We ran DFT-HSE06 on cubic CeO2 and found that its lattice constant a is 5.394 Å, its density is 7.282 g/cm³, its mean distance to the nearest neighbour is 2.336 Å and its mean distance from Ce to its 8 nearest neighbours is 2.336 Å. In experiments on it, a = 5.4 Å (fluorite, powder, X-ray diffraction) and the density is 7.3 g/cm³ (cubic). When LaAuCuGa2 (space group P4/nmm, tetragonal) is calculated with DFT-PBEsol, the lattice constant a is 4.319 Å, the lattice constant c is 10.14 Å, the density is 9.455 g/cm³, the mean distance to the nearest neighbour is 2.622 Å and the mean distance from Ga to its 4 nearest neighbours is 2.517 Å.